formula	space group	system	method	net magnetic moment μ [Bohr magnetons per atom]
Co4Ga	I4/m	-2.4% biaxial strain in the (001) plane	r2SCAN meta-GGA	1.33
UNi6Ge6	P6/mmm	-	PBEsol+SOC	0.17
tetragonal V-Ru-Co compound V5Ru4Co	P4/mmm, no. 123	-	LAK	0.55
monoclinic Fe-Co-Ni compound Fe5CoNi	Cm, no. 8	-	GAM	2.41